| Crystal | Space group | System | Method | Result |
|---|---|---|---|---|
| Rb3KBa2Cu2 | P3m1, No. 156 | spin-orbit: if heavy | anisotropic Eliashberg theory in r2SCAN | anisotropic Eliashberg Tc with the r2SCAN functional (incl. SOC correction, if any) 0.0 K |
| Ti2InN | P63/mmc | - | r²SCAN | G 95 GPa; Young modulus 235 GPa |